Computed values

Within LDA, the Mn-containing symmetric tilt CSL boundary Σ13 (510)[001] in fcc-Cu (substituted for Cu, areal solute concentration 1.02 atoms/nm²) is found to have a magnetic moment of the Mn solute of 3.84 μB. substitutional Mn on Al sites at the Σ3 (112)[1-10] STGB in CsCl-structured RuAl (segregant areal density 1.15 nm^-2) was studied in r2SCAN (remark: the functionals differ on the solute's moment), where its magnetic moment of the Mn solute equals 3.00 μB.